crystal & space group & system & method & remark & result \\
\hline
a-InGaZnO$_{4}$ slab with 6.9 surface OH per nm² & - & bis(ethylcyclopentadienyl)ruthenium adsorbed on a full inhibitor layer of (dimethylamino)trimethylsilane (bound by SiMe3(NMe2) + H* → SiC3H9* + C2H7N; 3.4 per nm²), less one molecule per cell,, 1.16 nm² periodic slab model & HSE06-D3(BJ)//r2SCAN+rVV10 & not checked against measurements; one patch of a glass that a learned potential made; the slab has a lower form & molecular adsorption energy, E(surface + molecule) − E(surface) − E(molecule) -0.80 eV \\
4H-silicon carbide & P6$_{3}$mc & O at the C position paired with O at the C position, 4H polytype, charge +1, spin 1/2, on the hexagonal site of C and the hexagonal site of C, about C1 symmetry, nucleus: O with 2 Si at 1.68 to 1.71 Å, part of the defect, 2.32 Å from the atom with the most spin & HSE06 hybrid DFT & this charge is never the stable one & ¹⁷O A-tensor eigenvalue of smallest magnitude -67.8 MHz; intermediate-magnitude principal value of the ¹⁷O hyperfine tensor -68.8 MHz; ¹⁷O principal hyperfine coupling constant (largest in magnitude) -97.0 MHz; core spin-polarisation contribution to A$_{iso}$(¹⁷O) 6.00 MHz \\